Ga4Al3NAs6 in R3m by TASK -> electron effective mass 0.18 m0
Rh4As4Te3Se in R3 by MACE-MPA-0 (machine-learned potential) -> enthalpy of formation -0.52 eV atom⁻¹